According to PET-OMat-S (machine-learned potential), VSi5C6 (space group P3m1) has a compression modulus of 205 GPa. At the r²SCAN level, Ti8Hg (space group I4/mmm) shows a formation energy of -0.02 eV per atom.